Simulation summary

formula & space group & system & functional & remark & total spin moment ms of the cell [μ_B] & maximum site-projected spin moment [μ_B] \\
\hline
wurtzite cadmium sulfide & P6_3mc & As_S, biaxial ε∥ = -0.8% on (0001), 25% As & HSE06 & doubtful: the k-mesh, or the interpolation on it, may be too coarse & 0.000 & 0.000 \\
O3-type sodium chromium disulfide & - & P_S, x_P = 12.5% & r²SCAN & - & 11 & 3.078 \\
BN (boron nitride) & P-6m2 & C_N (site 1 of 2), x_C = 7.14% & LDA & - & 0.917 & 0.514 \\
tetragonal strontium titanate & - & Ta_Ti, site fraction 1/8 & r2SCAN+rVV10 & doubtful & 0.481 & 0.080 \\